Q: What does r2SCAN+rVV10 give for Sn₂RbCl₅ [No. 140]?
A: The Rb 4p orbital occupancy per atom is 6.0, the occupied Rb 4p band center relative to the valence band maximum is -9.19 eV, the Sn 5s orbital occupancy per atom is 1.9, the occupied Sn 5s band center relative to the valence band maximum is -4.26 eV, the Sn 5p orbital occupancy per atom is 1.4 and the Cl 3p orbital occupancy per atom is 5.5.

Task: estimate the r2SCAN+rVV10 result for C₈H₈BiCl₃N₄ [No. 2].
Answer: N 2p orbital occupancy per atom 3.6, occupied N 2p band center relative to the valence band maximum -4.56 eV, H 1s orbital occupancy per atom 0.7, occupied H 1s band center relative to the valence band maximum -6.16 eV, Cl 3p orbital occupancy per atom 5.5 and occupied Cl 3p band center relative to the valence band maximum -1.45 eV

Q: What does r2SCAN meta-GGA give for DyKO₂ [No. 166]?
A: The K 3p orbital occupancy per atom is 6.0, the occupied K 3p band center relative to the valence band maximum is -12.21 eV, the Dy 5d orbital occupancy per atom is 1.3, the occupied Dy 5d band center relative to the valence band maximum is -1.63 eV, the O 2p orbital occupancy per atom is 5.0 and the occupied O 2p band center relative to the valence band maximum is -1.07 eV.

Q: What does r2SCAN meta-GGA give for Pd₁₄VTi [No. 123]?
A: The Ti 3d orbital occupancy per atom is 2.6, the centre of gravity of the occupied Ti 3d states with respect to the Fermi energy is -2.67 eV, the V 3d orbital occupancy per atom is 3.6, the centre of gravity of the occupied V 3d states with respect to the Fermi energy is -2.06 eV, the Pd 4d orbital occupancy per atom is 9.3 and the centre of gravity of the occupied Pd 4d states with respect to the Fermi energy is -2.77 eV.

Q: What does r2SCAN meta-GGA give for BiNiMg₁₄ [No. 187]?
A: The Ni 3d orbital occupancy per atom is 9.1, the centre of gravity of the occupied Ni 3d states with respect to the Fermi energy is -1.29 eV, the Bi 6s orbital occupancy per atom is 2.0, the centre of gravity of the occupied Bi 6s states with respect to the Fermi energy is -11.56 eV, the Bi 6p orbital occupancy per atom is 4.7 and the centre of gravity of the occupied Bi 6p states with respect to the Fermi energy is -3.46 eV.

Q: What does r2SCAN meta-GGA give for Mg₉Sc₂La [No. 166]?
A: The La 5d orbital occupancy per atom is 3.0, the centre of gravity of the occupied La 5d states with respect to the Fermi energy is -1.30 eV, the La 4f orbital occupancy per atom is 0.1, the centre of gravity of the occupied La 4f states with respect to the Fermi energy is -0.79 eV, the Sc 3d orbital occupancy per atom is 1.9 and the centre of gravity of the occupied Sc 3d states with respect to the Fermi energy is -0.78 eV.

Task: estimate the r2SCAN meta-GGA result for AcAsO₃ [No. 11].
Answer: Ac 6d orbital occupancy per atom 1.1, occupied Ac 6d band center relative to the valence band maximum -3.37 eV, Ac 5f orbital occupancy per atom 0.4, occupied Ac 5f band center relative to the valence band maximum -2.95 eV, As 4s orbital occupancy per atom 1.1 and occupied As 4s band center relative to the valence band maximum -7.39 eV

Task: estimate the r2SCAN meta-GGA result for CuMnLa₂As₂O₂ [No. 115].
Answer: La 5d orbital occupancy per atom 1.4, centre of gravity of the occupied La 5d states with respect to the Fermi energy -4.06 eV, La 4f orbital occupancy per atom 0.2, centre of gravity of the occupied La 4f states with respect to the Fermi energy -3.13 eV, Mn 3d orbital occupancy per atom 5.5 and centre of gravity of the occupied Mn 3d states with respect to the Fermi energy -3.25 eV